First-principles data

Formula	Space group	Theory	Result
Y2Rh4Cu2B	I4/mmm	r²SCAN	interband imaginary permittivity ε″ at 3 eV 19; interband imaginary permittivity ε″ at 5 eV 9.9
Mg5AuIn	P4/mmm	r²SCAN	interband imaginary permittivity ε″ at 0.5 eV 47; interband imaginary permittivity ε″ at 0.75 eV 47; interband imaginary permittivity ε″ at 1 eV 25; interband imaginary permittivity ε″ at 1.25 eV 30; interband imaginary permittivity ε″ at 1.5 eV 33; interband imaginary permittivity ε″ at 2 eV 25
Y2RhZn3	Cm	r²SCAN	interband imaginary permittivity ε″ at 3 eV 11; interband imaginary permittivity ε″ at 5 eV 5.1
Mg2Cu6As5	I4/mmm	r²SCAN	interband imaginary permittivity ε″ at 0.5 eV 54; interband imaginary permittivity ε″ at 0.75 eV 53; interband imaginary permittivity ε″ at 1 eV 39; interband imaginary permittivity ε″ at 1.25 eV 32; interband imaginary permittivity ε″ at 1.5 eV 18; interband imaginary permittivity ε″ at 2 eV 8.1
Sc3Ti2NbN6	C2/m	r²SCAN	interband imaginary permittivity ε″ at 0.5 eV 48; interband imaginary permittivity ε″ at 0.75 eV 17; interband imaginary permittivity ε″ at 1 eV 6.6; interband imaginary permittivity ε″ at 1.25 eV 18; interband imaginary permittivity ε″ at 1.5 eV 8.6; interband imaginary permittivity ε″ at 2 eV 3.5
La7SiBi2N2	I4/mmm	r2SCAN+rVV10	interband imaginary permittivity ε″ at 0.5 eV 40; interband imaginary permittivity ε″ at 0.75 eV 22; interband imaginary permittivity ε″ at 1 eV 18; interband imaginary permittivity ε″ at 1.25 eV 11; interband imaginary permittivity ε″ at 1.5 eV 9.5; interband imaginary permittivity ε″ at 2 eV 10
Au4GaSnSb2	I4/mmm	r²SCAN	interband imaginary permittivity ε″ at 0.5 eV 142; interband imaginary permittivity ε″ at 0.75 eV 49; interband imaginary permittivity ε″ at 1 eV 30; interband imaginary permittivity ε″ at 1.25 eV 29; interband imaginary permittivity ε″ at 1.5 eV 26; interband imaginary permittivity ε″ at 2 eV 24
Cs4Au7Sn2	R-3m	r²SCAN	interband imaginary permittivity ε″ at 3 eV 8.4; interband imaginary permittivity ε″ at 5 eV 4.3
TiCoRhGa	F-43m	r²SCAN	interband imaginary permittivity ε″ at 3 eV 27; interband imaginary permittivity ε″ at 5 eV 9.8
ThIn	Pbcm	r²SCAN	interband imaginary permittivity ε″ at 0.5 eV 70; interband imaginary permittivity ε″ at 0.75 eV 50; interband imaginary permittivity ε″ at 1 eV 44; interband imaginary permittivity ε″ at 1.25 eV 36; interband imaginary permittivity ε″ at 1.5 eV 35; interband imaginary permittivity ε″ at 2 eV 27
CaPtBi	Pnma	r²SCAN	interband imaginary permittivity ε″ at 0.5 eV 19; interband imaginary permittivity ε″ at 0.75 eV 14; interband imaginary permittivity ε″ at 1 eV 19; interband imaginary permittivity ε″ at 1.25 eV 16; interband imaginary permittivity ε″ at 1.5 eV 19; interband imaginary permittivity ε″ at 2 eV 16
LuU4O4S5	I4/mmm	r²SCAN	interband imaginary permittivity ε″ at 3 eV 2.8; interband imaginary permittivity ε″ at 5 eV 5.9
Sc5Ag	P4/mmm	r²SCAN	interband imaginary permittivity ε″ at 3 eV 8.7; interband imaginary permittivity ε″ at 5 eV 3.7
TiIr3Al2	P4/mmm	r²SCAN	interband imaginary permittivity ε″ at 0.5 eV 23; interband imaginary permittivity ε″ at 0.75 eV 15; interband imaginary permittivity ε″ at 1 eV 7.5; interband imaginary permittivity ε″ at 1.25 eV 10; interband imaginary permittivity ε″ at 1.5 eV 19; interband imaginary permittivity ε″ at 2 eV 15
Sr2NiAgAs4	Amm2	r²SCAN	interband imaginary permittivity ε″ at 0.5 eV 56; interband imaginary permittivity ε″ at 0.75 eV 24; interband imaginary permittivity ε″ at 1 eV 15; interband imaginary permittivity ε″ at 1.25 eV 13; interband imaginary permittivity ε″ at 1.5 eV 11; interband imaginary permittivity ε″ at 2 eV 8.4
Ba3In2Al2	C2/m	r²SCAN	interband imaginary permittivity ε″ at 3 eV 8.8; interband imaginary permittivity ε″ at 5 eV 4.7